Computed values

Task: estimate the r²SCAN+U+rVV10 result for Fe2PdCl8 (space group C2/m, monoclinic).
Answer: main component Vzz of the EFG tensor at Fe 7.75 ×10²¹ V/m² and EFG asymmetry parameter η at the Fe site 0.70

Q: What does r2SCAN give for NbVMo3 (space group Cmcm, orthorhombic)?
A: The ratio of absorption cross-section to particle volume for a small sphere suspended in water at wavelengths of 400 to 700 nm is 10 μm²/μm³ and the ratio of absorption cross-section to particle volume for a small sphere suspended in water at wavelengths of 700 to 1350 nm is 3.6 μm²/μm³.

Task: estimate the r2SCAN result for Ti2PtGa (space group P4/mmm, tetragonal).
Answer: ε″ (interband, 0.5 eV) 81, ε″ (interband, 0.75 eV) 48, ε″ (interband, 1 eV) 33, ε″ (interband, 1.25 eV) 27, ε″ (interband, 1.5 eV) 22 and ε″ (interband, 2 eV) 17

Q: What does r2SCAN give for BaPt3P (space group P4/nmm, tetragonal)?
A: The DOS at the Fermi level is 0.47 per eV per atom.

Task: estimate the r²SCAN+rVV10 result for Cs3Sn2Cl7 (space group I4/mmm).
Answer: valence-band separation Ev1 − Ev2 0.48 eV

Task: estimate the r2SCAN result for Hf2SnSb3 (space group P-4m2, tetragonal).
Answer: spectral position of the reflectivity minimum 400 nm and dip reflectance 50 %

Q: What does r2SCAN give for Rh2PdIn4 (space group I4/mmm, tetragonal)?
A: The C11 is 162 GPa, the C12 is 120 GPa, the C13 is 110 GPa, the C33 is 184 GPa, the C44 is 63.0 GPa and the C66 is 73.0 GPa.

Task: estimate the r2SCAN result for La8PtAu2 (space group C2/m, monoclinic).
Answer: color coordinate L* 85, redness (a*) -1, CIELAB yellow-blue coordinate b* 4 and C* (CIELAB color) 4